Calculated properties

Compound, Space group, System, Functional, Surface energy relative to the bulk and H2 molecules [J/m²]
trigonal SiGe (112̄0) surface, P3̄m1, "7.9 Å film, hydrogen-capped", PET-OMAD-S (machine-learned potential), 0.216
2H-Ge (112̄0) surface, -, "10.0 Å film, hydrogen-capped", PBEsol, 0.376